Simulation summary

Task: estimate the r2SCAN+rVV10 with HSE06 band edges result for Pm3̄m NiAl(110) deposited on I4/mcm SrS₂(100) (remark: this method failed a lab check: a barrier's change between two metals on one substrate).
Answer: Ec − EF at the interface 2.05 eV and EF − Ev at the interface 0.32 eV

Q: What does r2SCAN+rVV10 with HSE06 band edges give for P3̄m1 NiTe₂(0001) deposited on Fm3̄m Rb₂PtCl₆(111) (remark: this method failed a lab check: a barrier's change between two metals on one substrate)?
A: The Ec − EF at the interface is 0.50 eV and the EF − Ev at the interface is 2.51 eV.

Q: What does r2SCAN+rVV10 with HSE06 band edges give for I4/mmm MoSi₂(001) deposited on Fm3̄m HfO₂(111) (remark: this method failed a lab check: a barrier's change between two metals on one substrate)?
A: The Ec − EF at the interface is 1.78 eV and the EF − Ev at the interface is 3.66 eV.

Task: estimate the r2SCAN+rVV10 with HSE06 band edges result for Pm3̄m ScPd₃(100) deposited on F4̄3m CdSe(100) (remark: this method failed a lab check: a barrier's change between two metals on one substrate).
Answer: Ec − EF at the interface 0.44 eV and EF − Ev at the interface 0.95 eV